formula  space group  functional  remark  result
Mn2Cl5  C2/c  r2SCAN meta-GGA  -  calculated least direct gap 0.37 eV
BaSrP2Se6  P21  HSEsol  -  calculated least direct gap 3.16 eV; density 4.63 g/cm³; energy above competing phases 2 meV/atom
Rb2ZnS2  Ibam  HSE06 hybrid DFT  -  calculated least direct gap 3.66 eV
LiPmO2  P4/mmm  r2SCAN meta-GGA  4f levels left out  calculated least direct gap 1.31 eV